Simulation summary

We ran r2SCAN+D3(BJ)-ATM on the C(i)^{0} defect in TiMo6Al (space group C2/m) (periodic cell with 24 atoms) and found that its density of states within about 0.4 eV of the Fermi level is 0.614 states/eV per atom.
When the V(Ni)^{0} defect (site 1 of 4) in Sc3Ni8In (space group P3m1) (periodic cell with 36 atoms) is calculated with r2SCAN meta-GGA, the density of states within about 0.4 eV of the Fermi level is 0.780 states/eV per atom.